Q: What does DFT-HSE06 give for a Si atom (bonded to 4 C at 1.87 to 1.90 Å; 5.8 Å from the defect's centre; 6.4 Å into the 4H-SiC from the interface at the C face (000-1) of 4H-SiC) at interstitial H (charge +1; 4.5 Å into the 4H-SiC from the interface at the Si face (0001) of 4H-SiC) in a stack of model 3 of SiO2 on polar 4H-SiC surfaces (remark: one small model of the interface)?
A: The net charge on Si from ground-state IAO population analysis is 1.07 e.